Computed values

| Crystal | Space group | System | Functional | Remark | Result |
|---|---|---|---|---|---|
| wurtzite GaN | P63mc | Cr on Ga's site, charge +1, 2 unpaired electrons, no free-carrier scattering, 1e20 defects/cm³ | PBEsol (partly with r2SCAN force constants) + T-matrix and Boltzmann transport | the same calculation in r2SCAN missed its lab check on dopants that give free carriers; leaves out scattering by the defect's spin or reorientation; the change in the bonds probably reaches beyond the atoms calculated; from a small supercell, whose images affect the defect strongly | mean phonon-defect scattering rate from the mass change alone (1 THz) 0.0031 ns⁻¹; mean phonon-defect scattering rate from the mass change alone (1.5 THz) 0.016 ns⁻¹; mean phonon-defect scattering rate from the mass change alone (2 THz) 0.053 ns⁻¹; mean phonon-defect scattering rate from the mass change alone (3 THz) 0.31 ns⁻¹; mean phonon-defect scattering rate from the mass change alone (4 THz) 1.5 ns⁻¹; mean phonon-defect scattering rate from the mass change alone (6 THz) 10 ns⁻¹ |
| 4H-SiC | P63mc | Sr on Si's site, 4H polytype, quasi-cubic (k) Si site, charge -2, no free-carrier scattering, 1e20 defects/cm³ | HSE06 (partly with r2SCAN force constants) + T-matrix and Boltzmann transport | the same calculation in r2SCAN missed its lab check on dopants that give free carriers; from a small supercell, whose images affect the defect strongly | mean phonon-defect scattering rate from the mass change alone (2 THz) 0.38 ns⁻¹; mean phonon-defect scattering rate from the mass change alone (3 THz) 2.5 ns⁻¹; mean phonon-defect scattering rate from the mass change alone (4 THz) 13 ns⁻¹; mean phonon-defect scattering rate from the mass change alone (6 THz) 250 ns⁻¹; mean phonon-defect scattering rate from the mass change alone (8 THz) 99 ns⁻¹; mean phonon-defect scattering rate from the mass change alone (12 THz) 59 ns⁻¹ |
| GaInZnO₄ | R3m | Be dopant on a Zn site (BeZn), ordered model, charge q = 0, n_def = 1×10²⁰ cm⁻³ | HSE06 (partly with r2SCAN force constants) + T-matrix and Boltzmann transport | the same calculation in r2SCAN missed its lab check; the real, disordered material conducts heat much less well | mean phonon-defect scattering rate from the mass change alone (0.5 THz) 0.0035 ns⁻¹; mean phonon-defect scattering rate from the mass change alone (1 THz) 0.055 ns⁻¹; mean phonon-defect scattering rate from the mass change alone (1.5 THz) 0.27 ns⁻¹; mean phonon-defect scattering rate from the mass change alone (2 THz) 0.87 ns⁻¹; mean phonon-defect scattering rate from the mass change alone (3 THz) 8.8 ns⁻¹; mean phonon-defect scattering rate from the mass change alone (4 THz) 25 ns⁻¹ |
| cubic BAs | - | F dopant on an As site (FAs), q = +1, S = 1/2, F relaxed off-site, no electron-phonon scattering, defect density 1e20 cm⁻³ | PBEsol (partly with r2SCAN force constants) + T-matrix and Boltzmann transport | the same calculation in r2SCAN missed its lab check on dopants that give free carriers; leaves out scattering by the defect's spin or reorientation; from a small supercell, whose images affect the defect strongly | mean phonon-defect scattering rate from the mass change alone (1.5 THz) 0.13 ns⁻¹; mean phonon-defect scattering rate from the mass change alone (2 THz) 0.40 ns⁻¹; mean phonon-defect scattering rate from the mass change alone (3 THz) 2.0 ns⁻¹; mean phonon-defect scattering rate from the mass change alone (4 THz) 7.8 ns⁻¹; mean phonon-defect scattering rate from the mass change alone (6 THz) 46 ns⁻¹; mean phonon-defect scattering rate from the mass change alone (8 THz) 51 ns⁻¹ |
| zinc-blende GaP | F4̄3m | Ge dopant on a P site (GeP), charge state -1, free-carrier scattering neglected, defect concentration 1 × 10²⁰ cm⁻³ | r2SCAN + T-matrix and Boltzmann transport | this method missed its lab check on dopants that give free carriers | mean phonon-defect scattering rate from the mass change alone (0.5 THz) 0.0033 ns⁻¹; mean phonon-defect scattering rate from the mass change alone (1 THz) 0.060 ns⁻¹; mean phonon-defect scattering rate from the mass change alone (1.5 THz) 0.40 ns⁻¹; mean phonon-defect scattering rate from the mass change alone (2 THz) 2.0 ns⁻¹; mean phonon-defect scattering rate from the mass change alone (3 THz) 13 ns⁻¹ |
| wurtzite ZnO | P63mc | Si on Zn's site, charge +2, no free-carrier scattering, 1e20 defects/cm³ | PBEsol (partly with r2SCAN force constants) + T-matrix and Boltzmann transport | the same calculation in r2SCAN missed its lab check on dopants that give free carriers | mean phonon-defect scattering rate from the mass change alone (1.5 THz) 0.28 ns⁻¹; mean phonon-defect scattering rate from the mass change alone (2 THz) 0.90 ns⁻¹; mean phonon-defect scattering rate from the mass change alone (3 THz) 8.9 ns⁻¹; mean phonon-defect scattering rate from the mass change alone (4 THz) 24 ns⁻¹ |
| zinc-blende InP | F-43m | Li on In's site, charge -2, no free-carrier scattering, 1e20 defects/cm³ | r2SCAN + T-matrix and Boltzmann transport | this method missed its lab check on dopants that give free carriers; the change in the bonds probably reaches beyond the atoms calculated | mean phonon-defect scattering rate from the mass change alone (0.5 THz) 0.043 ns⁻¹; mean phonon-defect scattering rate from the mass change alone (1 THz) 0.73 ns⁻¹; mean phonon-defect scattering rate from the mass change alone (1.5 THz) 4.4 ns⁻¹; mean phonon-defect scattering rate from the mass change alone (2 THz) 18 ns⁻¹; mean phonon-defect scattering rate from the mass change alone (3 THz) 94 ns⁻¹ |
| wurtzite AlN | P6₃mc | Ni dopant on an Al site (NiAl), defect conc. 1E20/cm³, zero charge, 3 unpaired e⁻ | HSE06 (partly with r2SCAN force constants) + T-matrix and Boltzmann transport | the same calculation in r2SCAN missed its lab check; leaves out scattering by the defect's spin or reorientation | mean phonon-defect scattering rate from the mass change alone (2 THz) 0.18 ns⁻¹; mean phonon-defect scattering rate from the mass change alone (3 THz) 1.1 ns⁻¹; mean phonon-defect scattering rate from the mass change alone (4 THz) 4.9 ns⁻¹; mean phonon-defect scattering rate from the mass change alone (6 THz) 72 ns⁻¹; mean phonon-defect scattering rate from the mass change alone (8 THz) 54 ns⁻¹; mean phonon-defect scattering rate from the mass change alone (12 THz) 44 ns⁻¹ |
| zinc-blende Ge₀.₅Si₀.₅ | - | Fe dopant on a Ge site (FeGe), ordered model, charge q = 0, n_def = 1×10²⁰ cm⁻³ | PBEsol (partly with r2SCAN force constants) + T-matrix and Boltzmann transport | the same calculation in r2SCAN missed its lab check; from a small supercell, whose images affect the defect strongly; the real, disordered material conducts heat much less well | mean phonon-defect scattering rate from the mass change alone (0.5 THz) 0.00064 ns⁻¹; mean phonon-defect scattering rate from the mass change alone (1 THz) 0.011 ns⁻¹; mean phonon-defect scattering rate from the mass change alone (1.5 THz) 0.066 ns⁻¹; mean phonon-defect scattering rate from the mass change alone (2 THz) 0.33 ns⁻¹; mean phonon-defect scattering rate from the mass change alone (3 THz) 5.0 ns⁻¹; mean phonon-defect scattering rate from the mass change alone (4 THz) 7.7 ns⁻¹ |
| bixbyite In2O3 | Ia-3 | As on In's site, S6-symmetric In site, charge +2, no free-carrier scattering, 1e20 defects/cm³ | r2SCAN + T-matrix and Boltzmann transport | this method missed its lab check on dopants that give free carriers | mean phonon-defect scattering rate from the mass change alone (0.5 THz) 0.0019 ns⁻¹; mean phonon-defect scattering rate from the mass change alone (1 THz) 0.029 ns⁻¹; mean phonon-defect scattering rate from the mass change alone (1.5 THz) 0.15 ns⁻¹; mean phonon-defect scattering rate from the mass change alone (2 THz) 0.54 ns⁻¹; mean phonon-defect scattering rate from the mass change alone (3 THz) 6.2 ns⁻¹; mean phonon-defect scattering rate from the mass change alone (4 THz) 13 ns⁻¹ |
| monoclinic Ga₂O₃ | - | As dopant on an O site (AsO), three-coordinate oxygen site (two Ga_tet neighbors), defect charge -1, As relaxed off-center, electron–phonon scattering not included, 1 × 10²⁰ defects per cm³ | PBEsol (partly with r2SCAN force constants) + T-matrix and Boltzmann transport | the same calculation in r2SCAN missed its lab check on dopants that give free carriers | mean phonon-defect scattering rate from the mass change alone (1.5 THz) 0.37 ns⁻¹; mean phonon-defect scattering rate from the mass change alone (2 THz) 1.7 ns⁻¹; mean phonon-defect scattering rate from the mass change alone (3 THz) 27 ns⁻¹; mean phonon-defect scattering rate from the mass change alone (4 THz) 15 ns⁻¹; mean phonon-defect scattering rate from the mass change alone (6 THz) 24 ns⁻¹ |
| C | Fd-3m | Li on C's site, charge +1, 2 unpaired electrons, Li relaxed off the site, no free-carrier scattering, 1e20 defects/cm³ | r2SCAN + T-matrix and Boltzmann transport | this method missed its lab check on dopants that give free carriers; leaves out scattering by the defect's spin or reorientation; rough, as an atom is too loosely held to be harmonic | mean phonon-defect scattering rate from the mass change alone (4 THz) 0.0074 ns⁻¹; mean phonon-defect scattering rate from the mass change alone (6 THz) 0.038 ns⁻¹; mean phonon-defect scattering rate from the mass change alone (8 THz) 0.12 ns⁻¹; mean phonon-defect scattering rate from the mass change alone (12 THz) 0.66 ns⁻¹; mean phonon-defect scattering rate from the mass change alone (16 THz) 2.7 ns⁻¹; mean phonon-defect scattering rate from the mass change alone (24 THz) 14 ns⁻¹ |